Simulation summary

With TASK on r²SCAN geometries, we obtain for AlAs (F-43m) with Zn on 6.25% of the Al sites (1.4×10²¹ cm⁻³) (periodic array of neutral dopants, at the undoped r2SCAN lattice, no spin-orbit coupling) (remark: not checked against measurements) an E_V − E_F (undoped host with the same number of holes in jellium) of 0.231 eV.

With TASK on r²SCAN geometries, we obtain for Be-doped Si3Ge (P-4m2, 2.08% of Si sites substituted, 7.5×10²⁰ cm⁻³) (ordered alloy, periodic neutral dopants, site beside 2 Si and 2 Ge, undoped r2SCAN lattice, site symmetry mm2, no SOC) (remark: not checked against measurements; another form is close in energy, and other methods may prefer it) an E_VBM − E_F (pristine host, rigid bands, equal hole concentration) of 0.479 eV and a DOS(E_F) of the pristine host under equivalent rigid-band hole doping of 5.3e+21 per eV per cm³.